{"formula": "Cd₂SnSe₄", "sg": "P222₁", "xc": "r2SCAN+rVV10", "net moment [μB per atom]": 0.00}
{"formula": "FeCo₂Be", "sg": "Fm-3m", "xc": "r2SCAN meta-GGA", "net moment [μB per atom]": 1.27}
{"formula": "CsSb3O4Cl2", "sg": "P1", "xc": "r2SCANh", "net moment [μB per atom]": 0.00}
{"formula": "Li4ZrTiO6", "sg": "C2", "xc": "r2SCAN meta-GGA", "net moment [μB per atom]": 0.00}
{"formula": "NaLiBa₂F₆", "sg": "P4/mmm", "xc": "r2SCAN meta-GGA", "net moment [μB per atom]": 0.00}
{"formula": "Li2Cd2Se3", "sg": "P42/nmc", "xc": "r2SCAN meta-GGA", "net moment [μB per atom]": 0.00}
{"formula": "Na₂NiO₂", "sg": "Cmc2₁", "xc": "DFT (PBE)", "net moment [μB per atom]": 0.00}
{"formula": "CrSCl", "sg": "P2/c", "xc": "r2SCAN+rVV10", "net moment [μB per atom]": 0.00}
{"formula": "LaPtAu", "sg": "P4/nmm", "xc": "r2SCAN+rVV10", "net moment [μB per atom]": 0.00}
{"formula": "Rb2NaCrF5", "sg": "P4/mmm", "xc": "r2SCAN meta-GGA", "net moment [μB per atom]": 0.00}
{"formula": "KAu₃Se₂", "sg": "P-3m1", "xc": "r2SCAN+rVV10", "net moment [μB per atom]": 0.00}
{"formula": "CaIn₂", "sg": "P6₃/mmc", "xc": "r2SCAN meta-GGA", "net moment [μB per atom]": 0.00}
{"formula": "KPtAu", "sg": "Cmcm", "xc": "r2SCAN meta-GGA", "net moment [μB per atom]": 0.00}
{"formula": "ScAlN₂", "sg": "R-3m", "xc": "HSE06 hybrid DFT", "net moment [μB per atom]": 0.00}
{"formula": "NH₄FeF₃", "sg": "P-4m2", "xc": "r2SCAN+rVV10", "net moment [μB per atom]": 0.00}
{"formula": "Ag₂PdBr₆", "sg": "I4/m", "xc": "HSEsol", "net moment [μB per atom]": 0.00}
{"formula": "Ra₂ZnWO₆", "sg": "R-3m", "xc": "r2SCAN meta-GGA", "net moment [μB per atom]": 0.00}
{"formula": "Cd₅(BO₃)₃F", "sg": "Cm", "xc": "r2SCAN meta-GGA", "net moment [μB per atom]": 0.00}
{"formula": "NaFe(BF₄)F₂", "sg": "P2/c", "xc": "r2SCAN meta-GGA", "remark": "the magnetic order is undecided", "net moment [μB per atom]": 0.44}
{"formula": "ZrTaSe", "sg": "P4/nmm", "xc": "r2SCAN+rVV10", "net moment [μB per atom]": 0.00}
{"formula": "Mn3TiO2N2", "sg": "Pmn21", "xc": "r2SCAN+rVV10", "net moment [μB per atom]": 0.00}
{"formula": "Sr₃Fe₂O₅(OH)₂", "sg": "I4/mmm", "xc": "DFT (PBE)", "net moment [μB per atom]": 0.00}
{"formula": "Ra2SrWO6", "sg": "I4/m", "xc": "r2SCAN meta-GGA", "net moment [μB per atom]": 0.00}
{"formula": "SrAcCuH₆", "sg": "Cm", "xc": "r2SCANh", "net moment [μB per atom]": 0.00}
{"formula": "CrS", "sg": "I4/mmm", "xc": "r2SCAN+rVV10", "net moment [μB per atom]": 0.00}
{"formula": "NH₄Se₂Br₃", "sg": "C2", "xc": "r2SCAN+D4", "net moment [μB per atom]": 0.00}
{"formula": "CsLa₂I₅", "sg": "P4/mbm", "xc": "r2SCAN+rVV10", "net moment [μB per atom]": 0.00}
{"formula": "V₂SiB₂", "sg": "Cmmm", "xc": "r2SCAN meta-GGA", "net moment [μB per atom]": 0.00}
{"formula": "Ge2As", "sg": "R-3m", "xc": "rev-vdW-DF2", "net moment [μB per atom]": 0.00}
{"formula": "Cu₂HgI₄", "sg": "I-4", "xc": "r2SCAN meta-GGA", "net moment [μB per atom]": 0.00}
{"formula": "LiZr₂OsCu₂", "sg": "P-3m1", "xc": "r2SCAN meta-GGA", "net moment [μB per atom]": 0.00}
{"formula": "BaTcO₃", "sg": "Pm-3m", "xc": "HSE06 hybrid DFT", "net moment [μB per atom]": 0.00}